Pt2ZrSc in Fm-3m / r2SCAN / volume per atom: 18.2 Å3/atom
Li2Ge3ON4 in Cm / r2SCAN+rVV10 / calculated energy gap: 2.18 eV
AgLiO2 in Pnma / r2SCAN+rVV10 / calculated energy gap: 0.94 eV
GaCdMg in F-43m / PBEsol / net spin moment: 0.00 Bohr magnetons per atom
CdK2I4 in P21 / a switching path (energies and Berry phases in r2SCAN) / intrinsic coercive field: 4.8 MV/cm
Bi2Th in P4/nmm / phonons alone in r2SCAN, at 300 K / electron MFP at 300 K from r²SCAN: 12.5 nm
YThS2 in P4/mmm / r2SCAN / formation energy per atom: -2.12 eV atom⁻¹
Ga5Pr3O12 garnet / PBEsol (remark: 4f levels left out) / calculated minimum direct energy gap: 3.10 eV / calculated energy gap including spin-orbit interaction: 3.08 eV
Y2SrSe4 in P2/m / r2SCAN+rVV10 / Fröhlich electron–LO-phonon coupling constant α for the conduction band: 1.62 / large electron polaron binding energy: 45.9 meV / Fröhlich coupling constant for holes: 1.96 / large-polaron binding energy E_p (holes): 55.3 meV / ⟨ħω_LO⟩: 28 meV / total (electronic + ionic) dielectric constant used for polaron modeling: 12.6
lithium hexatitanate in C2/m / r2SCAN+rVV10 / net spin moment: 0.00 Bohr magnetons per atom
GaCsH3 in C2/m / r2SCAN / net spin moment: 0.00 Bohr magnetons per atom
Ir4RhSr2B4 in Fmmm / r2SCAN with the coupling to phonons / Sommerfeld constant γ from r2SCAN: 18.93 mJ/(mol K²)
Na4Ti11O24 in Cmcm / r2SCAN / formation energy per atom: -3.14 eV atom⁻¹
Ga4Ni3Si3 in Im-3m / r2SCAN / D_calc: 6.41 g cm⁻³ / E_hull (compound itself excluded from the hull): 230 meV/atom / cohesive energy per atom: 4.04 eV atom⁻¹ / density of states at the Fermi energy: 0.43 per eV per atom
Ti2BiRbO6 in Imm2 / LDA / formation energy per atom: -2.71 eV atom⁻¹
TiLiON in Pmmn / r2SCAN (remark: or more) / effective electron mass m_n* in the direction of largest mass: 50 m₀ / hole effective mass in the heaviest direction: 50 m₀
Ac4Sb3Br in Pm-3m / PBEsol / electrical resistivity at 300 K: 40.3 μΩ cm
Fe3PdN in Pm-3m / r2SCAN / formation energy per atom: -0.15 eV atom⁻¹
SrSnO3 in Imma / a calculation of effective masses (r2SCAN on HSE06's structure, without spin-orbit coupling) / ⟨m_h*⟩: 1.81 m₀ / electron density-of-states effective mass: 0.34 m₀ / m*_e along the lightest axis: 0.31 m₀ / effective electron mass m_n* in the direction of largest mass: 0.37 m₀ / interband spacing to the next-higher band at the electron band edge: 3.80 eV / DOS effective mass m_d* for holes: 4.37 m₀
CuFe2Ge in F-43m / r2SCAN, from the Fermi surface / average unscreened plasma frequency: 2.95 eV
Pd2Li4HF in P-6m2 / r2SCAN / ρ_el-ph (T = 300 K, lowest-resistivity direction): 3.54 μΩ cm / resistivity anisotropy ρ_max/ρ_min: 60.94 / phonon-limited resistivity at 77 K from the Ziman formula (r2SCAN): 0.80 μΩ cm / temperature coefficient of resistivity (TCR) due to electron-phonon scattering at 300 K, calculated with r2SCAN: 0.38 % per K / r2SCAN Drude scattering time τ at 300 K: 38.2 fs / intraband plasma energy at the r2SCAN level: 4.93 eV
Cs3NbO8 in I-42m / r2SCAN / piezoelectric d coefficient for hydrostatic loading: 0.0 pC/N / largest shear piezoelectric strain constant: 24.7 pC/N
LiInI in P4/nmm / r2SCAN+rVV10 / net spin moment: 0.00 Bohr magnetons per atom
BaCu2S2 in I4/mmm / DD-r2SCANH with spin-orbit coupling / DD-r2SCANH minimum direct gap minus fundamental gap: 0.00 eV